Ge₃MoO₆ (P-1) by r²SCAN+U => highest magnetic moment on any atom 1.06 Bohr magnetons, magnetisation μ0M 0.00 T, lowest energy among non-FM spin configurations, referenced to FM -48 meV per magnetic atom
Nb₂MoO₆ (P2₁/m) by DFT-r2SCAN => mass density 6.19 g/cm³, E_hull (compound itself excluded from the hull) 15 meV per atom, atomization energy per atom 6.53 eV per atom
Zr₃Co (Cmcm) by DFT-PBEsol => mass density 7.26 g/cm³, E_hull (compound itself excluded from the hull) -7 meV per atom, Fermi-level density of states 1.18 per eV per atom; vs measured: density = 7.07 g/cm³ (PuBr3 (BRe3) type)
Au₃IrOF₄ (P1) by DFT-r2SCAN => volume 14.3 Å3/atom
Si₅C₂F₁₂ (P-43m) by DFT-HSE06 => calculated band-gap energy 7.85 eV
Ta₂Te₅ (P6₃/mmc) by r²SCAN+rVV10 => mass density 8.23 g/cm³, E_hull (compound itself excluded from the hull) 176 meV per atom, atomization energy per atom 4.38 eV per atom, Fermi-level density of states 0.71 per eV per atom
Tb2Mo3Si4 (P21/c) by DFT-r2SCAN (remark: 4f moments left out) => net magnetization 0.00 μB per atom
Ba2Sr3(BO3)3Cl (C2221) by DFT-r2SCAN => heat of formation -3.06 eV per atom
Fe₃Ge (Immm) by DFT-r2SCAN => heat of formation -0.04 eV per atom
strontium triarsenide (SrAs₃) (C2/m) by r²SCAN+rVV10 => net magnetization 0.00 μB per atom
Y₂CuFeO₅ (Pmn2₁), start: r²SCAN by G₀W₀@r²SCAN => r2SCAN+G0W0 band gap 2.19 eV, minimum spin-conserving direct band gap (r2SCAN+G0W0) 2.21 eV, CBM spin splitting (G0W0, r²SCAN starting point) 0.00 eV, valence band edge spin splitting (G0W0 on r2SCAN) 0.00 eV
RbLa₂C₆O₆N₆Cl (P6₃/m) by DFT-HSE06 => calculated band-gap energy 5.94 eV